clean (10-10) face of beta-Si3N4, etch step COF2(g) → COF (on 1 N) + F (on 1 Si) (COF2 breaking its C-F bond), 1.32 nm² cell | r2SCAN+rVV10 | change in surface-normal dipole per cell with products adsorbed vs. the pre-reaction surface (outward positive) -0.25 e Å